Calculated properties

1. polar Pca2₁ phase of HfO$_2$ with 6.25 cat.% Sr and compensating vacancies on 3.12% of O sites, (111) film at 0% biaxial strain, one quasi-random Hf30Sr2O62 cell, lowest unconstrained path found for polarization reversal in 32 formula units: HSE06 on r²SCAN+rVV10 geometries theoretical bandgap energy (at the transition state) 5.39 eV
2. gallium zinc oxide (amorphous, 1 Ga per 2 Zn), O atom (neighbours Ga at 1.91 Å (which has 4 O), Ga at 1.94 Å (5 O), Ga at 2.02 Å (4 O), Zn at 2.35 Å (4 O)), defect-free, quenched sample 7, rearranged to a lower form, 1 eV broadening, energy scale calibrated to ZnO's measured peak: r²SCAN with half a core hole (remark: not checked against measurements; a learned potential made the glass) oxygen K-edge photoabsorption cross section at peak 1 of 3 1.17 Mb, O K-edge absorption cross section at the 2nd of 3 peaks 1.33 Mb, O K-edge NEXAFS cross section at the 3rd of 3 maxima 0.46 Mb
3. bilayer of GaSe-type GaInS2 (S-In-Ga-S from the bottom) on SnS2 sliding from AbC AccA to AbC BaaB stacking, sites lettered from the bottom, anions in capitals, strained to a common lattice: HSE06-D3(BJ) on r²SCAN+rVV10 geometries (remark: not checked against measurements) Δ(V$_{vac}$,top − V$_{vac}$,bottom) -15.4 mV, half the magnitude of the change in 2D out-of-plane polarization on switching 0.068 pC/m
4. amorphous form of Ga$_2$O$_3$, Ga atom (bonded to 5 O; to 4 O without the defect; 2.55 Å from the defect) at interstitial H (charge -1; as a hydroxyl; nearest metals Ga at 2.4 Å, Ga at 2.5 Å, Ga at 2.8 Å, Ga at 3.0 Å and Ga at 3.0 Å): HSE06 on r²SCAN geometries (remark: such values missed their lab check; a learned potential made the glass; metals trap two of the electrons; includes a lasting rearrangement of the glass) ⁷¹Ga C_Q 19.0 MHz
5. the reaction Ti(N(CH3)2)3Cp(g) + 5/2 SiH2Cl2(g) → TiSi2(s) + CpH(g) + 3 CH3NCH2(g) + 1/2 SiCl2(g) + 3/2 H2(g) + 4 HCl(g): RPBE//rev-vdW-DF2 (remark: this method missed its lab check, putting depositions too far uphill) ZPE-uncorrected reaction energy (electronic energies only) 6.58 eV, free energy change of the reaction at 200 °C, 1 bar of each gas 1.64 eV, free energy change of the reaction at 300 °C, 1 bar of each gas 0.74 eV, free energy change of the reaction at 400 °C, 1 bar of each gas -0.17 eV
6. aniline adsorbed on bare β-Si3N4(10-10), coverage 0.76 per nm², reacted: split into C6H6N (on Si) and H (on N), 1 N-H bond opened: RPBE-D3//r²SCAN+rVV10 (remark: not checked against measurements; other products may be lower) adsorption energy with surface reaction, referenced to the gas-phase molecule (exothermic negative) -4.08 eV
7. zinc-blende GaAs (space group F-43m), interstitial N, net spin 1 μB at charge 0 and 0 μB at charge -1: DD-r²SCAN (remark: such values missed their lab check) PL band width W(0 K) for hole capture by the -1 state 0.15 eV
8. one Ne atom on a free-standing trigonal prismatic (1H) MoSe$_2$ monolayer with one top-plane Se atom removed, at the transition state for passing through: r²SCAN+rVV10 (remark: bonds of the sheet break open; new bonds form within the sheet) height above the sheet's mid-plane -1.25 Å, in-plane distance from the defect centre 1.46 Å, Bader net charge Q_Ne -0.09 e, shortest distance between the guest Ne and the Mo atoms of the sheet 2.51 Å, shortest distance between the guest Ne and the Se atoms of the sheet 2.44 Å, opening enlargement, mean lateral displacement of the nearest Mo atoms away from the guest 1.61 Å
9. indium gallium oxide (amorphous, 3 In per 1 Ga), O atom (bonded to 3 In and 1 Ga; 3.00 Å from the defect) at an O vacancy (charge +2; the missing O was bonded to 2 In and 1 Ga; nearest metals Ga at 2.0 Å, In at 2.5 Å, In at 3.0 Å, In at 3.2 Å and Ga at 3.4 Å): r²SCAN (remark: not checked against measurements; a learned potential made the glass; includes a lasting rearrangement of the glass; without the cell's charged background, about 0.2 eV higher per unit of positive charge; with the core hole its sign may differ) initial-state contribution to the O 1s binding energy shift from the average over O atoms in the defect-free film 0.27 eV, initial-state O 1s core-level binding energy shift relative to the same atom in the defect-free structure 0.06 eV
10. HfO$_2$($\bar{1}$11) (monoclinic, hydroxylated, terminal OH 2.3/nm², bridging OH 2.3/nm²), band of the symmetric C-H stretch of CH3 bonded to Al (one mode per cell) at the reacting site after the step O-H* + AlMe3 → O-AlMe2* + CH4, 1.3 nm² cell: r²SCAN+rVV10 (remark: such values missed their lab check in r2SCAN+rVV10; the product may have lower forms) ν̃_harm 2991 cm⁻¹, Morse-corrected vibrational frequency 2863 cm⁻¹, ν̃_harm with H replaced by ²H 2150 cm⁻¹
11. ZnTe (space group F-43m), vacancy of Te, net spin 1 μB at charge +1 and 0 μB at charge 0: HISS (remark: one charge is never the lowest (negative U); one vibration describes it poorly; other motions may carry the capture; from an extrapolated curve; such barriers missed their lab check, and real ones can be far lower) Marcus electron-capture barrier, q = +1 0.08 eV
12. HF attack on a Hf(OH)$_3$-OHf(OH)$_3$ cluster representing HfO$_2$ with Hf–O bond rupture in aqueous medium, 2 further explicit waters, etchant at 1 mol/L, a path on which the metal first binds the new group: r²SCAN-D4/SMD//B3LYP-D4 (remark: this method missed its lab check; the change with temperature is unreliable; the metal has fewer neighbors than in many solids, so may react far more easily than its film; the metal may hold too few waters; ωB97M-V's barriers on metals are below measured ones; forms with a further bridge, which can be much lower, were left out) base-10 logarithm of the per-bond Eyring rate in s⁻¹ at 80 °C and an etchant concentration of 1 mol L⁻¹ 5.9